rhombohedral AlBiO3 (uniaxial strain ∥ [11-20]: +2.4%) was studied in PBEsol (remark: doubtful), where its mh* (harmonic average over directions) equals 1.427 m₀.
Within HSE06, Sn2Co2Ca (I4/mmm) is found to have a K0 of 86 GPa.
Co3Pu (R-3m) was studied in r2SCAN, where its net spin moment equals 1.88 μB/atom.
CoRuAs (F-43m) was studied in PET-OMat-S (machine-learned potential) (remark: without LO-TO splitting), where its ω_max(Γ) equals 268 cm-1.